{"compound": "HfPtS4", "space_group": "P2/m, no. 10", "system": "uniaxial strain ∥ [001]: -0.8%", "method": "PBE+D3(BJ)", "longest Pt–neighbour distance in the first coordination sphere [Å]": 2.441, "⟨ε⊥⟩ [%]": 0.182}
{"compound": "ordered Ga0.5Al0.5P0.5Sb0.5", "space_group": "Pmm2, no. 25", "system": "lattice parameters set to GaAlAsSb values", "method": "DFT-PBEsol", "elastic Debye temperature θD [K]": 332.3}
{"compound": "AlAsIn2N2", "space_group": "Imm2, no. 44", "method": "DFT-PBEsol", "electronic DOS in a window of about ±0.2 eV centered on the Fermi energy [states/eV per atom]": 0.037}
{"compound": "ordered Hf0.6Zr0.4O2", "space_group": "R-3m, no. 166", "system": "+1.5% equibiaxial strain in (10-10)", "method": "DFT (LDA)", "calculated bandgap [eV]": 3.25}
{"compound": "AgGeF6", "space_group": "P-1", "method": "DFT-PBEsol", "electronic DOS in a window of about ±0.2 eV centered on the Fermi energy [states/eV per atom]": 0.627}
{"compound": "InScN2", "space_group": "P4/mmm", "method": "DFT-PBE", "Hill-averaged shear modulus GH [GPa]": 110.6, "Young's modulus E in the Hill approximation [GPa]": 274.6, "C11 [GPa]": 353.3, "C12 [GPa]": 65.95, "C13 [GPa]": 120.2}
{"compound": "Sr2HfTiO6", "space_group": "P4/mmm", "system": "+1.5% uniaxial strain along [100]", "method": "DFT-PBE", "harmonic average of the effective mass of holes over crystal directions [m0]": 1.262}
{"compound": "SnGe2Te3", "space_group": "C2/m", "method": "DFT-PBE", "cell parameter a [Å]": 22.57, "lattice constant b [Å]": 4.341, "lattice constant c [Å]": 7.543, "density [g/cm³]": 6.163, "mean nearest-neighbor separation [Å]": 3.026, "conventional unit-cell parameter β [degrees]": 109.4}
{"compound": "C2HfN6Nb7", "space_group": "Pmm2, no. 25", "system": "under an applied pressure of 15 GPa", "method": "PET-MAD-S 1.6 (machine-learned potential)", "mean atomic volume [Å3/atom]": 10.5}
{"compound": "Ag2Si2Sr", "space_group": "I4/mmm, no. 139", "method": "DFT (LDA)", "formation energy [eV per atom]": -0.38}
{"compound": "AlGa2N6Sc3", "space_group": "Cm, no. 8", "system": "under an applied pressure of 4 GPa", "method": "r2SCAN+D3(BJ)", "calculated lowest direct bandgap [eV]": 2.575}
{"compound": "ordered In0.5Ga0.5AlO3", "space_group": "R3, no. 146", "system": "uniaxial strain ∥ [11-20]: -1.5%", "method": "DFT-PBEsol", "cell parameter a [Å]": 5.025, "lattice constant c [Å]": 13.38, "density [g/cm³]": 5.754, "mean nearest-neighbor separation [Å]": 1.902, "shortest bond length from Al to its first coordination sphere [Å]": 1.858, "longest Al–neighbour distance in the first coordination sphere [Å]": 2.003}